First-principles data

Formula, Symmetry, Case, Method, Remark, Result
Ba2SrSb2, "P-3m1, trigonal", using the Ba2SrBi2 cell parameters, HSE06, -, computed Eg (direct) 0.984 eV
InGa3AsSb3, R3m, -4.5% biaxial strain in the (0001) plane, MVS, doubtful: so small a gap may close between the k-points, computed band gap 0.07 eV
Zr3Pt3Ge2C, "I-4m2, tetragonal", -, PET-OMAD-S (machine-learned potential), -, enthalpy of formation -0.48 eV per atom
Sn2Si3Ge3, "Pm, monoclinic", [001] axis strained uniaxially by +1%, PBEsol, without LO-TO splitting, highest optical phonon frequency at Γ 381 1/cm